Calculated properties

Compound  Symmetry  Case  Functional  E_surf [J/m²]
magnesium cadmium selenide Mg3CdSe4  P-43m  (331)-oriented surface  r2SCAN+rVV10  0.74
intermetallic Sr3Sn5(110)  Cmcm  -  r2SCAN  0.51
intermetallic HfNiRh2(100)  P4/mmm  -  r2SCAN  2.44
Sc4AgAlSi4  P4/m  (210) surface  r2SCAN  1.53
MnB2O4(10-1)  P2_1/c  -  r2SCAN+U  1.01
cubic SrSnO3  Pm-3m  (100) surface  r2SCAN  1.26
magnesium cadmium telluride MgCd3Te4  I-42m  (001)-oriented surface  r2SCAN+rVV10  0.45
CaCoOTe(11-20)  P6_3mc  -  r2SCAN+rVV10  0.68
TlPb4Se5  I4/mmm  (110) surface  r2SCAN+rVV10  0.36
TiNb2B4  Immm  (114) surface  r2SCAN  3.26
Zr2IrAl3  R-3m  (20-25) surface  r2SCAN  2.15
lanthanum palladium phosphide La2Pd6P3  P-62m  (20-21)-oriented surface  PBEsol  1.38